Task: estimate the DD-PBE0 on HSE06 geometries result for the point defect C_i in alpha-aluminum oxide (charge +1, spin 1/2, about C1 symmetry, nucleus: Al with 6 O at 1.82 to 2.11 Å, 2.77 Å from the atom with the most spin) (remark: this charge is never the stable one; the isotropic part lacks core polarization).
Answer: isotropic ²⁷Al hyperfine coupling a 27.4 MHz and axial ²⁷Al hyperfine coupling b (A∥ = a + 2b) 1.81 MHz

Q: What does r²SCAN on r²SCAN+rVV10 geometries give for a free-standing (100) film of 6 cation layers cut from monoclinic (P21/c) Hf0.5Zr0.5O2 (Hf and Zr in alternate planes, with 1 × (O added as a peroxide) on each face per 27 Å² cell) (remark: not checked against measurements)?
A: The surface energy (mean of both faces, relative to the crystal and free O2 at 0 K) is 2.11 J/m2, the energy relative to the bulk monoclinic (P21/c) phase and free O2 at 0 K is 601.3 meV per cation, the energy change from the bare film (per O added as a peroxide, taking up O2, negative if favorable) is 0.464 eV and the magnitude of the difference between its faces' vacuum levels is 0.93 eV.

Task: estimate the LAK on r²SCAN geometries result for an In atom (bonded to 6 O at 2.04 to 2.59 Å) in low-density amorphous structure of InGaZnO4 at 5.53 grams per cubic centimetre (non-defective cell, melt-quench realization 4) (remark: such values missed their lab check, which had only other elements; a learned potential made the glass).
Answer: quadrupole coupling C_Q of ¹¹⁵In -391 MHz

Q: What does B2GP-PLYP-D3(BJ)//ωB97X-D3(BJ) give for gaseous GaMe2(OEt) (name: ethoxodimethylgallium) (remark: not checked against measurements; the ion is at best metastable)?
A: The adiabatic electron affinity is -0.02 eV and the anion vertical detachment energy is 0.91 eV.

Task: estimate the scalar-relativistic CCSD(T) result for an isolated pair of neutral He and In atoms (lowest electronic state found, spin-unrestricted) (remark: unlike r2SCAN's).
Answer: net number of unpaired spins (0.35 Å apart) 1, net number of unpaired spins (0.4 Å apart) 1, net number of unpaired spins (0.45 Å apart) 1, net number of unpaired spins (0.5 Å apart) 1 and net number of unpaired spins (0.6 Å apart) 1

Q: What does ωB97X-D3(BJ) give for gaseous SiF2Cl2⁻ (doublet, anion of: dichlorodifluorosilane)?
A: The Hirshfeld charge on the Si atom is 0.23 e, the Hirshfeld charge on each F atom is -0.25 e, the Hirshfeld charge on each Cl atom is -0.36 e, the Hirshfeld spin population on the Si atom is 0.57, the Hirshfeld spin population on each F atom is 0.03 and the Hirshfeld spin population on each Cl atom is 0.19.

Task: estimate the CCSD(T)//ωB97X-D3(BJ) result for bond scission in a free Bi(OH)3 molecule to form Bi(OH)2 and OH (remark: not checked against measurements).
Answer: bond dissociation energy at 0 K 3.42 eV

Task: estimate the r²SCAN+rVV10 result for the reaction P=O + HF → P(F)-OH of one molecule with one P=O bond in B/P co-doped amorphous silica (3 B and 2 P per 14 Si, Si28B6P4O75 supercell) (at one 1.46 Å bond picked for a low transition state and for a low product, with the attacked P bonded to 4 O, and the double bond's O to 1 P, in the product) (remark: the glass is a bond-switching model).
Answer: distance from the attacked P to the double bond's O 1.57 Å, distance from the attacked P to the molecule's F 1.74 Å, distance from the molecule's F to the transferred H 2.11 Å and distance from the double bond's O to the transferred H 1.01 Å

Task: estimate the r2SCAN result for an O atom (of a hydroxyl; neighbours Zn at 1.99 Å (which has 4 O), Zn at 2.00 Å (4 O), Zn at 2.08 Å (4 O); H at 0.977 Å; 0.98 Å from the defect) at interstitial H (charge +1; as a hydroxyl; nearest metals Zn at 2.5 Å, Zn at 2.5 Å, Zn at 2.5 Å, Zn at 2.6 Å and Zn at 2.7 Å) in indium zinc oxide (amorphous, 1 In per 5 Zn) (remark: not checked against measurements; a learned potential made the glass; without the cell's charged background, about 0.2 eV higher per unit of positive charge; with the core hole its sign may differ).
Answer: initial-state O 1s binding-energy shift (relative to its element's mean in the defect-free film) 1.17 eV and initial-state O 1s binding-energy shift (relative to the same atom without the defect) 1.91 eV

Q: What does B2GP-PLYP-D3(BJ)//ωB97X-D3(BJ) give for the gas-phase electron-impact dissociative ionization GeClI2 + e⁻ → I⁺ + GeClI + 2e⁻ (remark: not checked against measurements)?
A: The thermochemical threshold energy at 0 K is 11.26 eV.

Task: estimate the RPBE on rescaled r²SCAN geometries result for a freestanding 0.75-nm-thick (100)-oriented thin film of cubic IrAl [Pm-3m, no. 221] (5-layer slab, Al-terminated on both sides).
Answer: largest atomic magnetic moment 0.09 μB, lowest atomic magnetic moment (negative if opposed to the largest) -0.09 μB and net sum of the atomic magnetic moments (per 5-atom cell) 0.00 μB

Task: estimate the scalar-relativistic LDA result for the isolated neutral C–S diatomic system (lowest-energy state found, classical scattering from the repulsive branch, as a function of c.m. collision energy) (remark: not checked against measurements).
Answer: momentum-transfer cross section (at 100 eV) 1.93 Å², momentum-transfer cross section (at 300 eV) 0.992 Å² and momentum-transfer cross section (at 1000 eV) 0.404 Å²

Q: What does HSE06 give for V_O in a-In-Ga-Zn-O (In:Ga:Zn = 1:1:2) (3-site average, 2 Ga + 1 Zn around O) (remark: a learned potential made the glass; not checked against measurements)?
A: The lowest single-hop barrier (charge +2, the vacancy moves) is 0.60 eV.

Q: What does RPBE//rev-vdW-DF2 give for the conversion of Al(CH3)* + H* to Al* + CH4* over the molybdenum (321) surface (remark: this method puts whole depositions too far uphill)?
A: The reaction energy (each species adsorbed separately) is 0.34 eV.

Q: What does r2SCAN give for the point defect C_i in 4H-silicon carbide (4H polytype, charge 0, Cs symmetry, local vibrational mode: the highest of 4, mainly a stretch of C-C) (remark: the ground state's spin is unsure)?
A: The isotope shift of the harmonic wavenumber (¹³C in place of ¹²C at the defect's C) is -27.1 cm-1 and the isotope shift of the harmonic wavenumber (¹³C in place of ¹²C at a C 1.36 Å from the defect's C) is -29.5 cm-1.

Task: estimate the PBEsol result for the band of the bend of NH bonded to three Al (2 modes per cell) at the reacting site after the step N2H4(g) → N2H3* + H* (at two bonded surface atoms (bare Al and bare N)) on clean AlN(10-10) (1.2 nm² surface cell) (remark: not checked against measurements; the product may have lower forms).
Answer: infrared intensity (per cell, field normal to the surface) 8.1 km/mol

Task: estimate the ωB97M-V//ωB97X-D3(BJ) result for the homogeneous gas reaction in which SiH3N(CH3)2 and Al(CH3)2Cl swap ligands to yield SiH2ClN(CH3)2 and AlH(CH3)2 (remark: not checked against measurements).
Answer: reaction enthalpy at 298 K 58.1 kJ/mol, Gibbs energy of reaction at 100 °C and 1 bar 60.6 kJ/mol, Gibbs energy of reaction at 200 °C and 1 bar 61.5 kJ/mol, Gibbs energy of reaction at 300 °C and 1 bar 62.5 kJ/mol and Gibbs energy of reaction at 400 °C and 1 bar 63.5 kJ/mol

Task: estimate the rev-vdW-DF2 result for MoO2(NH3)Cl bound to the (001) face of β-Mo2N terminated by both molybdenum and nitrogen (remark: some starts fell apart, so it may be short-lived).
Answer: net Bader charge on the adsorbate -1.04 e, work function change on adsorption (one adsorbate per 1.08 nm²) -0.48 eV and highest harmonic wavenumber of the adsorbate 3432 cm-1

Task: estimate the HSE06 (relaxed in HSE06) result for H interstitial in amorphous In-Ga-Zn-O (In:Ga:Zn = 3:1:2) (N = 168 atoms, sample 4, E_F − E_CBM = 0, with respect to ½H2) (remark: a learned potential made the glass; not checked against measurements; includes a lasting rearrangement of the glass).
Answer: formation energy at the most stable site (charge -1, as a hydroxyl beside two trapped electrons) 0.06 eV

Q: What does r²SCAN+rVV10 give for a Si atom (in H6NSi2; bonded to 3 H and N; one of 2 alike) of reacted trisilylamine (split into SiH3 (on O) and H6NSi2 (on Zr)) on clean (-111) face of ZrO2 in the monoclinic phase (adsorption density 0.75 nm⁻²) (remark: other products may be lower)?
A: The shortest bond length Si-H is 1.48 Å, the longest bond length Si-H is 1.51 Å, the bond length Si-N is 1.71 Å and the height above the adsorbate-free surface's top heavy atom is 1.8 Å.

Q: What does scalar-relativistic r²SCAN give for the isolated neutral Ti–Pt diatomic system (most stable electronic state found, E = 0 for the dissociated atoms) (remark: not checked against measurements)?
A: The interaction energy (0.3 Å apart) is 9616.6 eV, the interaction energy (0.35 Å apart) is 6432.5 eV, the interaction energy (0.4 Å apart) is 4401.9 eV, the interaction energy (0.45 Å apart) is 3090.8 eV, the interaction energy (0.5 Å apart) is 2230.3 eV and the interaction energy (0.6 Å apart) is 1233.5 eV.

Task: estimate the harmonic transition-state theory on rev-vdW-DF2 result for the reaction Ru(C2H5)Cp(CO)2* + O* → Ru(cyclo[CCHCHCHCH])(C2H5)(CO)2* + OH* on Ru(10-15) (remark: this method missed its lab check on barriers).
Answer: log10 of the forward rate constant in s⁻¹ (200 °C, per site at unit coverages) -1.1, log10 of the forward rate constant in s⁻¹ (300 °C, per site at unit coverages) 1.2, log10 of the forward rate constant in s⁻¹ (400 °C, per site at unit coverages) 2.9 and log10 of the backward rate constant in s⁻¹ (300 °C, per site at unit coverages) -10.2

Task: estimate the LAK on r²SCAN geometries result for a Zn atom (bonded to 4 O; 3.73 Å from the defect) at an O vacancy holding one H (charge -1; as H on metal; the missing O was bonded to 4 Zn; nearest metals Zn at 1.7 Å, Zn at 2.1 Å, Zn at 2.2 Å, Zn at 2.7 Å and Ga at 3.1 Å) in gallium zinc oxide (amorphous, 1 Ga per 5 Zn) (remark: such values missed their lab check; a learned potential made the glass; it may ionize in a larger cell; metals trap two of the electrons, and in HSE06 such forms are almost never as stable as charge +1).
Answer: quadrupole coupling C_Q of ⁶⁷Zn 32.8 MHz

Q: What does PBE0-D3(BJ)//ωB97X-D3(BJ) give for gaseous BrF2 (name: bromine difluoride) (remark: not checked against measurements)?
A: The vertical ionization energy is 11.94 eV, the adiabatic ionization energy is 10.64 eV, the vertical electron affinity is 3.51 eV, the adiabatic electron affinity is 4.38 eV and the anion vertical detachment energy is 4.65 eV.